Computed values

Compound & System & Functional & Remark & Fraction of sites for which q = 0 is the stable charge state [%] & Fraction of sites for which q = +2 is the stable charge state [%] \\
\hline
(2H)_O in low-density a-InGaZnO$_{4}$ (density 4.75 g/cm³) & 8 sampled sites that can trap electrons, Fermi level at the conduction band minimum & HISS & a learned potential made the glass; not checked against measurements & 62 & 38 \\